{"compound": "SrRuO3", "space_group": "I4/mcm", "system": "Si substituting for O (6-fold site), 1 in 24", "method": "r2SCAN", "substitution energy [eV]": 6.32}
{"compound": "SrCaGe", "space_group": "P4/nmm", "method": "HSE06", "computed band gap [eV]": 0.89}
{"compound": "Ti4MoC5", "space_group": "R-3m", "system": "point defect Sc_Ti (site 1 of 2), on 1 of 16 sublattice sites", "method": "PBEsol", "substitution energy [eV]": 1.12}
{"compound": "BaSrIn2P2", "space_group": "Imma", "method": "optB88-vdW", "remark": "doubtful: it includes the strain energy of another functional's geometry", "energy of mixing from SrInP and BaInP in the P4/nmm structure [meV/atom]": 13.96}
{"compound": "HfZr2Se3TeS2", "space_group": "Cm", "method": "r2SCAN+D3(BJ)", "mean distance from Te to its 3 nearest neighbours [Å]": 2.891, "mean distance from S to its 3 nearest neighbours [Å]": 2.564}
{"compound": "Hf10In3Sb3", "space_group": "P-62m", "system": "Sn substituting for In, 1 in 6", "method": "r2SCAN+SOC", "remark": "doubtful: it includes the strain energy of another functional's geometry", "substitution energy [eV]": -0.44}
{"compound": "Ba2UCoS6", "space_group": "Fm-3m", "system": "neutral Co vacancy, 40-atom cell", "method": "r2SCAN", "remark": "doubtful: the run may have ended in a false, metastable or unconverged electronic or spin state", "density of states within about 0.4 eV of the Fermi level [states/eV per atom]": 0.536, "spin polarisation near the Fermi level [%]": 20.27, "net spin moment of the cell [μB]": 0.731, "largest spin moment on one atom [μB]": 0.248}
{"compound": "Sr2PbSnO6", "space_group": "P21/c", "system": "(010) surface, 5.9 Å film", "method": "HSE06", "computed smallest direct gap [eV]": 2.765}
{"compound": "SrHI", "space_group": "P4/nmm", "system": "sheet, 1 layer", "method": "r2SCAN+D3(BJ)", "cleavage energy [J/m2]": 0.26}
{"compound": "Nb3Te4", "space_group": "P6_3/m", "method": "BEEF-vdW", "density of states within about 0.4 eV of the Fermi level [states/eV per atom]": 0.474}
{"compound": "CoPd7", "space_group": "Fm-3m", "method": "PBEsol", "density of states within about 0.4 eV of the Fermi level [states/eV per atom]": 1.455, "spin polarisation near the Fermi level [%]": -40.24, "largest spin moment on one atom [μB]": 2.193}
{"compound": "BaRhTeO6", "space_group": "P312", "system": "(11-20) surface, 5.2 Å film", "method": "HSE06", "ionization potential [eV]": 6.66}
{"compound": "YLu2TaO7", "space_group": "Cmcm", "system": "point defect V_Y[0], pure-element reservoirs, 44-atom supercell", "method": "HSE06", "remark": "doubtful: it includes the strain energy of another functional's geometry", "formation energy [eV]": 15.26}
{"compound": "Ti3Fe8Pt", "space_group": "P3m1", "system": "point defect V_Ti[0] (next to 12 Fe and 4 Ti), 36-atom simulation cell", "method": "r2SCAN", "remark": "doubtful", "density of states within about 0.4 eV of the Fermi level [states/eV per atom]": 0.735, "spin polarisation near the Fermi level [%]": -42.57, "net spin moment of the cell [μB]": 49.5, "largest spin moment on one atom [μB]": 2.703}
{"compound": "Cu2InFeSe4", "space_group": "I-42m", "system": "(100) face, t_film = 11.3 Å", "method": "PBEsol", "work function [eV]": 4.58}
{"compound": "Ta5WMo6", "space_group": "Immm", "system": "(001) face, t_film = 6.8 Å", "method": "HISS", "work function [eV]": 4.84}
{"compound": "Ni4Au3Al", "space_group": "Fmmm", "method": "SG4", "remark": "doubtful: the average over energy may be far from the value at the Fermi level itself, and can even change the other way", "density of states within about 0.4 eV of the Fermi level [states/eV per atom]": 0.887}
{"compound": "Mo4BSi", "space_group": "P4/mcc", "system": "(101) face, t_film = 9.2 Å", "method": "PET-OMat-S (machine-learned potential)", "surface energy [J/m2]": 2.55}
{"compound": "AlIn8As9", "space_group": "Cm", "system": "middle dopant–dopant configuration", "method": "r2SCAN+D4", "interaction energy of the pair (negative for attraction) [eV]": -0.053}
{"compound": "beta-arsenic telluride", "space_group": "R-3m", "system": "point defect Ta_As, on 1 of 14 sublattice sites", "method": "r2SCAN+D3(BJ)", "net spin moment of the cell [μB]": 2, "largest spin moment on one atom [μB]": 0.892}
{"compound": "Fe6MnCo2", "space_group": "R-3", "method": "MS0", "density of states within about 0.4 eV of the Fermi level [states/eV per atom]": 0.611, "spin polarisation near the Fermi level [%]": 5.94, "largest spin moment on one atom [μB]": 2.453}
{"compound": "HfZrMoZn", "space_group": "P4mm", "system": "point defect Zr_Zn[0], 32-atom simulation cell", "method": "HISS", "density of states within about 0.4 eV of the Fermi level [states/eV per atom]": 0.667}
{"compound": "ScHfMo4", "space_group": "F-43m", "system": "neutral Hf-on-Sc antisite, 24-atom cell, from the pure elements", "method": "r2SCAN+D3(BJ)-ATM+SOC", "formation energy [eV]": -0.56}
{"compound": "Y8ZnAl2", "space_group": "P-1", "system": "point defect Lu_Y (next to 2 Al, 10 Y and 1 Zn), on 1 of 24 sublattice sites", "method": "r2SCAN", "substitution energy [eV]": 0.10}